compound	symmetry	case	method	result
CsCl-type VRu	-	starting from the P4/mmm structure	mBEEF	N(E) within ~0.2 eV of EF 1.551 states/eV per atom; average electron speed at the Fermi level 3.268 10⁵ m/s; E − E(CsCl-type) 0.00 meV per atom
Cs3KPd2H4	Amm2	on the lattice of Cs3RbPd2H4	vdW-DF3-opt1	calculated direct band gap 1.067 eV